First-principles data

When the hafnium-hydrogen pair (Hf<sub>Zr</sub>–H<sub>i</sub>) in m-zirconium(IV) oxide (charge +1, atom: Zr with 7 O at 2.04 to 2.25 Å, 2.7 Å from the defect) is calculated with r2SCAN ΔSCF (remark: such values missed their lab check, which had only other elements), the change in zirconium 3d binding energy from its perfect-crystal value is 0.36 eV, the Zr 3d BE shift due to initial-state effects, relative to the perfect lattice is 0.35 eV and the core-hole screening component of the zirconium 3d XPS chemical shift vs. the defect-free crystal is 0.01 eV.